Simulation summary

## La3GaCrS7 (P63)
r²SCAN results
electron density-of-states effective mass: 7.7 m0
effective density of states in the conduction band at room temperature: 5.3e+20 cm⁻³
energy offset of the next same-spin conduction band: 0.00 eV
effective mass of a hole (m*h): 7.9 m0
density of states effective mass of holes: 7.2 m0
valence-band effective DOS at room temperature: 4.9e+20 cm⁻³